When BeLi₂I₄ (I4̄2m) is calculated with AFQMC on cohesion (against r2SCAN+rVV10), the cohesive energy correction ΔE_coh from AFQMC is -0.01 eV per atom.

We ran AFQMC on cohesion (against r2SCAN) on rhombohedral Al₄C₃ (R3̄m) and found that its cohesive energy correction ΔE_coh from AFQMC is -0.03 eV per atom.

We ran AFQMC on cohesion (against r2SCAN) on cubic perovskite MgTlF₃ and found that its cohesive energy correction ΔE_coh from AFQMC is -0.02 eV per atom.

We ran AFQMC on cohesion (against r2SCAN+rVV10) on CuAlGeS4 (I-4) and found that its cohesive energy correction ΔE_coh from AFQMC is -0.08 eV per atom.

When Al2SiTe (I-42d) is calculated with AFQMC on cohesion (against r2SCAN+rVV10), the cohesive energy correction ΔE_coh from AFQMC is -0.09 eV per atom.

We ran AFQMC on cohesion (against r2SCAN) on BeAl2SiN4 (I-42m) and found that its cohesive energy correction ΔE_coh from AFQMC is 0.00 eV per atom.

We ran AFQMC on cohesion (against r2SCAN) on alpha-quartz SiO₂ and found that its cohesive energy correction ΔE_coh from AFQMC is 0.00 eV per atom.

When In2Si2O7 (C2/m) is calculated with AFQMC on cohesion (against r2SCAN), the cohesive energy correction ΔE_coh from AFQMC is 0.03 eV per atom.